formula; system; method; result
gaseous CH3OH; -; PBE0-D3(BJ); "dipole moment 1.62 D; HOMO energy -7.97 eV; calculated HOMO-LUMO gap 7.77 eV; zero-point energy 135.2 kJ/mol; standard entropy at 298 K 238 J/(mol K)"
isolated neutral Ca–Sb diatomic system; lowest electronic state located, positive if the negative end points away from Sb; scalar-relativistic r2SCAN; "dipole moment (0.6 Å apart) -3.37 D; dipole moment (0.7 Å apart) -1.75 D; dipole moment (0.8 Å apart) -2.69 D; dipole moment (0.9 Å apart) -3.10 D; dipole moment (1 Å apart) -5.52 D; dipole moment (1.1 Å apart) -5.83 D"
gaseous SeMe2; name: dimethylselenium; ωB97M-V without VV10//ωB97X-D3(BJ); dipole moment 1.41 D
gaseous RhH(SiH2Cl)Cl(CO)3; -; ωB97X-D3(BJ); dipole moment 4.24 D